Compound  Case  Theory  Remark  Result
Si(100)-(2×1) passivated with one F per dimer atom (two per dimer)  etch step (*Si)2(*SiF)Si• + SF6(g) → (*Si)2(*SiF)SiF + SF5(g) (the dangling bond taking F from SF6), 1.18 nm² cell  transition-state theory on HSE06-D3(BJ)//r2SCAN+rVV10  this method missed its lab check on barriers; semilocal DFT tends to lower or remove radicals' barriers  common logarithm of the reaction frequency per free site in s⁻¹ at 25 °C, gas supplied at 1 Torr -4.6; common logarithm of the reaction frequency per free site in s⁻¹ at 250 °C, gas supplied at 1 Torr -1.1; common logarithm of the reaction frequency per free site in s⁻¹ at 600 °C, gas supplied at 1 Torr 1.0; log10 of the rate coefficient in s⁻¹ for crossing the activation barrier from the adsorbed state, 25 °C 2.5; log10 of the rate coefficient in s⁻¹ for crossing the activation barrier from the adsorbed state, 250 °C 7.2; log10 of the rate coefficient in s⁻¹ for crossing the activation barrier from the adsorbed state, 600 °C 9.8
amorphous SiO2 with a surface OH concentration of 4.1 × 10¹⁴ cm⁻²  etch step (*O)3Si(OH) + H2O(g) → (*O)2Si(OH)2 + *OH (H2O breaking the Si-O back bond, with a neighbouring group of the surface as the proton's relay), at the Si that starts bonded to O at 1.59, O at 1.62, O at 1.64 and O at 1.65 Å, whose 1.65 Å bond breaks, 1.45 nm² cell  transition-state theory on rev-vdW-DF2//r2SCAN+rVV10  r2SCAN+rVV10 missed its lab check on barriers; a higher saddle may lie on the way; one patch of a glass that a learned potential made; one site of one small amorphous model; the surface is metastable, as it has a lower form  decadic logarithm of the barrier-crossing frequency per vacant site in s⁻¹ from the gas at 1 Torr and 25 °C -10.1; decadic logarithm of the barrier-crossing frequency per vacant site in s⁻¹ from the gas at 1 Torr and 250 °C -5.2; decadic logarithm of the barrier-crossing frequency per vacant site in s⁻¹ from the gas at 1 Torr and 600 °C -2.5; log₁₀[k(25 °C)/s⁻¹] for reaction from the adsorbed complex -9.5; log₁₀[k(250 °C)/s⁻¹] for reaction from the adsorbed complex -0.5; log₁₀[k(600 °C)/s⁻¹] for reaction from the adsorbed complex 4.3